First-principles data

GGA-PBEsol predicts that the band of the O-H stretch of OH bonded to Si (2 modes per cell) at the reacting site before the step O-H* + SiMe2(NMe2)2 → O-SiMe(NMe2)2* + CH4 on a-SiO2 terminated by OH at an areal density of 4.1 nm⁻² (lateral cell size 1.5 nm²) (remark: such values missed their lab check in r2SCAN+rVV10; one small patch, and a learned potential made the glass) has an intensity-weighted centroid of the harmonic frequencies of 3743 cm-1.